## BaCu2O2 [I41/amd], Br substituting for O, 1 in 12
r²SCAN results
energy of substitution: 3.05 eV

## CaLa3Ti4O12 [#6], S_{O} (site 7 of 8), 1 in 24
HSE06 results
remark: doubtful: the cells may differ in a second way, such as a distortion that only some of them made, so their differences needn't come from the stated change
energy of substitution: 4.31 eV

## Sc5Ga3 [C2/m], Y substituting for Sc (site 3 of 4), 1 in 20
r²SCAN+SOC results
remark: doubtful: it includes the strain energy of another functional's geometry
energy of substitution: 0.02 eV

## KSrSb [#194], Ca_{K}, 1 in 16
r²SCAN results
remark: doubtful
energy of substitution: 0.78 eV

## Ga3AlP3Sb [#156], Zn_{Al} (next to 3 P and 1 Sb), 1 in 6
PBEsol results
energy of substitution: 0.18 eV

## SiO2 [#9], Ge_{Si} (site 2 of 2), 1 in 16
AM05 results
remark: doubtful: it includes the strain energy of another functional's geometry
energy of substitution: 4.05 eV

## Ac2O3 [#164], N_{O} (6-fold site), 1 in 27
MS1 results
remark: doubtful: it includes the strain energy of another functional's geometry
energy of substitution: 5.10 eV

## Ti4N2AsSb [#187], Ge_{As}, 1 in 4
LDA results
remark: doubtful: it includes the strain energy of another functional's geometry
energy of substitution: 0.73 eV

## Ba3Fe2SnO9 [P4/mmm], Zn substituting for Fe, 1 in 4
PBEsol results
energy of substitution: 0.55 eV

## In2Ga3P2As3 [Cm], Zn substituting for In (next to 3 As and 1 P), 1 in 6
MACE-MPA-0 (machine-learned potential) results
energy of substitution: -0.16 eV

## Hf3S3Se2Te [#156], Br_{Te}, 1 in 4
r²SCAN+D3(BJ)-ATM results
energy of substitution: -0.87 eV

## Cu3AsS2Se2 [#42], Sn_{As}, 1 in 4
PET-OMat-S (machine-learned potential) results
energy of substitution: -1.07 eV